DFT results

Formula; Symmetry; Case; Functional; Remark; Result
L12 Pt3In; Pm-3m; -; r²SCAN+rVV10; -; formation energy -0.44 eV per atom
Sb4(PO4)3(SO4); Cm; -; vdW-DF-cx; the magnetic order is undecided; magnetic moment 0.04 μ_B/atom
Fe4AlSi3; P4/mmm; (101) surface, no spin; r2SCAN; -; surface energy γ 2.89 J/m2
InGa2AlO6; Pna21; -; r2SCAN; -; "G-modulus 54 GPa; Young's modulus 140 GPa"
La3 S1 Sb2; Fddd, orthorhombic; -; rev-vdW-DF2; -; volume 31.2 Å^3/atom
Mg1 Ni4 O9; P2/c, monoclinic; -; r2SCAN; -; "density 3.93 g/cc; energy relative to competing phases 272 meV per atom; energy of cohesion 4.22 eV per atom"
As1 In2 Pd3; Cmcm, orthorhombic; -; r2SCAN; -; "density 9.17 g/cc; energy relative to competing phases 34 meV per atom; energy of cohesion 3.82 eV per atom; electronic DOS g(E_F) 0.48 per eV per atom"
calcium diselenite; Pbca, orthorhombic; -; HSE06; -; magnetic moment 0.00 μ_B/atom
HfZr3O8; I-42m; (102) surface; r2SCAN; -; surface energy γ 1.81 J/m2
Mn5Co4Al9; C2/m; no spin; r2SCAN; -; volume 11.8 Å^3/atom
F40 In7 Mg8 Ru1; C2, monoclinic; -; r2SCAN; -; volume 13.1 Å^3/atom
O9 Sc4 V2; P-3c1, trigonal; -; HSE06; -; computed direct gap E_g^dir 2.62 eV
F1 K5 La4 O16 Si4; I-4, tetragonal; -; r2SCAN; -; bulk modulus 92 GPa
B2 Ir5 Sc2 V1; P4/mbm, tetragonal; -; r2SCAN; -; magnetic moment 0.00 μ_B/atom
Hf2Se; P63/mmc; -; r²SCAN+rVV10; -; volume 20.6 Å^3/atom
O5 S1 Zn2; C2/m, monoclinic; -; HSE06; -; computed band gap E_g 5.39 eV